With r²SCAN, we obtain for a nickel dopant on a hafnium site (NiHf) in hafnon (hafnium silicate) (remark: this charge state isn't settled) a d$_{NN}$(Ni–O) at q = 0 of 1.93 angstrom and a nickel displacement from the lattice site in the 0 charge state of 0.49 angstrom.
Calculations on Ni on Hf's site in HfO2 (space group P42/nmc) with DD-RSH-CAM yield a d$_{NN}$(Ni–O) at q = -1 of 1.90 angstrom, a nickel displacement from the lattice site in the -1 charge state of 0.00 angstrom, a d$_{NN}$(Ni–O) at q = -2 of 2.04 angstrom, a nickel displacement from the lattice site in the -2 charge state of 0.24 angstrom, a d$_{NN}$(Ni–O) at q = -4 of 1.97 angstrom and a nickel displacement from the lattice site in the -4 charge state of 1.07 angstrom.